CuPd(110) on top of TiO2(101) (rutile type) | r2SCAN+rVV10 (remark: this method failed a lab check: a work of adhesion's change between two substrates) | work of separation 1.23 J/m² | work of adhesion (at most twice the metal's surface energy) 1.23 J/m² | contact angle 112 degrees
trigonal Ba5Ta4O15(0001)/cubic Cu2O(111) | r2SCAN+rVV10 | work of separation 1.04 J/m² | shortest distance across 1.89 Å | interface dipole -2.35 eV